We ran DFT-HSE06 on Sr3Al3Si2SbO14 (P321) (remark: doubtful: it includes the strain energy of another functional's geometry) and found that its ΔEf is -3.0 eV atom⁻¹.
We ran PET-OMat-S (machine-learned potential) on TaMo2Si3C6 (P3m1) and found that its ΔEf is 0.2 eV atom⁻¹.
We ran DFT-r2SCAN on ordered In0.25Ga0.75P0.25Sb0.75 (Pmm2) and found that its ΔEf is -0.2 eV atom⁻¹.
We ran DFT-PBEsol on Ag2HfSO6 (Fm-3m) (remark: doubtful: two programs disagree under PBEsol) and found that its ΔEf is -1.3 eV atom⁻¹.